The initial uptake of MoOF4 with no inhibitor on bare Mo(110) compared with AlN(0001) terminated on its top Al atoms by NH$_{2}$ (three sites in four) and NH$_{3}$ (one site in four) (precursor partial pressure 10 Pa) was studied in transition-state theory on rev-vdW-DF2//r²SCAN+rVV10 (no better than guessing on published processes) (remark: this method missed its lab check on sticking probabilities; first steps on ideal surfaces, not a film's selectivity; this approach missed its lab check on selectivity; uptake on AlN may be too low; uptake on Mo(110) may be too high), where its base-10 logarithm of the uptake rate on Mo(110) relative to AlN at 250 °C equals 3.0, its base-10 logarithm of the uptake rate on Mo(110) relative to AlN at 400 °C equals 3.1 and its base-10 logarithm of the uptake rate on Mo(110) relative to AlN at 550 °C equals 3.2.